Calculated properties

At the PBEsol level, AlInN₂ (space group R3m) shows a VRH shear modulus G of 74.81 GPa, a Young's modulus (Voigt–Reuss–Hill average) of 194.6 GPa, an elastic tensor component C11 of 278.0 GPa, an elastic tensor component C12 of 103.7 GPa and an elastic tensor component C13 of 89.20 GPa.

According to PBEsol, Zn2SSe (space group P3m1) has a VRH shear modulus G of 30.67 GPa, a Young's modulus (Voigt–Reuss–Hill average) of 80.42 GPa, an elastic tensor component C11 of 114.1 GPa, an elastic tensor component C12 of 53.49 GPa and an elastic tensor component C13 of 41.79 GPa.